| Crystal | Space group | System | Theory | Electron affinity [eV] | measured |
|---|---|---|---|---|---|
| vacancy-ordered double perovskite Cs$_{2}$SnCl$_{6}$ | Fm$\bar{3}$m, No. 225 | (111) surface plane, 12.4 Å film | DFT-PBE | 4.08 | - |
| GeSiO4 | P-421m | (001) surface, 5.6 Å film | DFT (LDA) | 5.63 | - |
| ordered Mg$_{0.5}$Zn$_{0.5}$O | P3m1, No. 156 | (11$\bar{2}$0) surface plane, 8.2 Å film | HSE06@PBE | 3.44 | - |
| ordered Ga$_{0.75}$Al$_{0.25}$N | P3m1, No. 156 | (11$\bar{2}$0) surface plane, 4.8 Å film | DFT-PBEsol | 4.11 | - |
| SnSeS | Imma | (110) surface, 8.1 Å film | DFT-r2SCAN | 5.05 | - |
| 3C-SiC | - | (110) surface plane, 4.6 Å film, hydrogen-capped | DFT-PBEsol | 2.68 | - |
| CuPt-ordered Al$_{0.5}$Ga$_{0.5}$As | - | (11$\bar{2}$0) surface plane, 4.0 Å film | DFT-r2SCAN | 3.67 | - |
| In2AlP2As | P3m1 | (11-20) surface, 10.4 Å film | HSE06@PBE | 3.96 | - |
| CuPt-ordered In$_{0.5}$Ga$_{0.5}$Sb | - | (11$\bar{2}$0) surface plane, 8.9 Å film | DFT-PBEsol | 3.97 | - |
| LaY$_{3}$O$_{6}$ (lanthanum yttrium oxide) | Cm, No. 8 | (010) surface plane, 7.3 Å film | DFT-PBE | 1.29 | - |
| hexagonal-diamond Ge | - | (11$\bar{2}$0) surface plane, 8.1 Å film, hydrogen-capped | DFT-HSE06 | 3.07 | - |
| ordered Hf$_{0.5}$Zr$_{0.5}$O$_{2}$ | Pmmn, No. 59 | (100) surface plane, 7.2 Å film | DFT-PBEsol | 2.35 | - |
| HfGeTe$_{4}$ | Cmc2$_{1}$, No. 36 | (110) surface plane, 11.5 Å film | DFT-PBEsol | 4.22 | - |
| AgAlS$_{2}$ (silver aluminum sulfide) | P3m1, No. 156 | (11$\bar{2}$0) surface plane, 8.7 Å film | DFT-PBEsol | 4.41 | - |
| BaCdPF | P4/nmm, No. 129 | (100) surface plane, 6.6 Å film | DFT-PBE | 2.87 | - |
| AlBAs$_{2}$ | R3m, No. 160 | (11$\bar{2}$0) surface plane, 3.7 Å film | DFT-PBE | 4.01 | - |
| wurtzite BN | - | (11$\bar{2}$0) surface plane, 6.4 Å film | DFT-PBE | 2.87 | BN (cubic, F-43m): electron affinity -0.3 eV |
| LiMgN | P42/mmc | (101) surface, 11.5 Å film | PBEsol+D3(BJ) | 1.94 | - |
| InAl$_{2}$P$_{2}$As | P3m1, No. 156 | (11$\bar{2}$0) surface plane, 6.0 Å film | RPBE | 4.81 | - |
| diamond cubic Si | Fd-3m | (001) surface, 4.1 Å film, hydrogen-capped | DFT-r2SCAN | 3.34 | - |
| W2SSe3 | C2/m | sheet, 2 layers | HSE06@PBE | 3.57 | - |
| InGaAlBSb$_{4}$ | Cm, No. 8 | (010) surface plane, 6.4 Å film | DFT-PBE | 4.76 | - |
| WMoS4 | Pmmn | sheet, 2 layers | HSEsol | 3.98 | - |
| InGa$_{2}$PAs$_{2}$ | P3m1, No. 156 | (11$\bar{2}$0) surface plane, 4.0 Å film | DFT-HSE06 | 3.34 | - |